Simulation summary

manganese niobium oxide Mn3NbO6 [P1, no. 1] / r²SCAN+rVV10 / magnetic moment: 0.40 μ_B/atom